First-principles data

Compound	Symmetry	Case	Theory	Result
Ti4InPbN2	P-6m2	-2.4% biaxial strain in the (0001) plane	revTPSS	density of states within about 0.2 eV of the Fermi level 0.642 states/eV per atom
tetragonal Ca<sub>3</sub>CuN<sub>2</sub>O	P4/mmm, tetragonal	+3% uniaxial strain along [001]	HSE12s	density of states within about 0.2 eV of the Fermi level 0.440 states/eV per atom; energy relative to the unstrained cell 8.047 meV/atom; uniaxial stress, positive in tension 5.493 GPa
HfNi7	P-6m2	-	vdW-DF2	density of states within about 0.2 eV of the Fermi level 1.672 states/eV per atom; spin polarisation near the Fermi level -23.29 %; largest spin moment on one atom 0.144 μB
cubic Ba<sub>2</sub>PtNiS<sub>6</sub>	Fm-3m, cubic	at 2 GPa	LAK	density of states within about 0.2 eV of the Fermi level 1.023 states/eV per atom
orthorhombic AuIn	Pnma, orthorhombic	+2.4% uniaxial strain along [100]	rMS-RPBEl	density of states within about 0.2 eV of the Fermi level 0.308 states/eV per atom
VRe7	P4/mmm	-	PBEsol	density of states within about 0.2 eV of the Fermi level 0.897 states/eV per atom; shear modulus (Hill average) 127.6 GPa; Young's modulus (Hill average) 342.9 GPa; elastic constant C11 566.5 GPa; elastic constant C12 217.7 GPa; elastic constant C13 316.5 GPa
trigonal Au<sub>3</sub>CuIn<sub>2</sub>	P3m1, trigonal	-	PBEsol	density of states within about 0.2 eV of the Fermi level 0.331 states/eV per atom
orthorhombic BiSbSTe<sub>2</sub>	Imm2, orthorhombic	-	PBEsol	density of states within about 0.2 eV of the Fermi level 0.651 states/eV per atom
ZrNb3AlN5	Imm2	-	WC	density of states within about 0.2 eV of the Fermi level 0.417 states/eV per atom
Hf6CoSe2	P-62m	-	PBEsol	density of states within about 0.2 eV of the Fermi level 0.524 states/eV per atom
monoclinic Cu<sub>3</sub>Ag<sub>3</sub>Sn<sub>2</sub>In<sub>2</sub>	Pm, monoclinic	-	PBEsol	density of states within about 0.2 eV of the Fermi level 0.342 states/eV per atom
hexagonal LaGdNi<sub>4</sub>Ga<sub>2</sub>	P-6m2, hexagonal	at 12 GPa	r2SCAN	density of states within about 0.2 eV of the Fermi level 0.495 states/eV per atom; spin polarisation near the Fermi level 2.39 %; largest spin moment on one atom 6.820 μB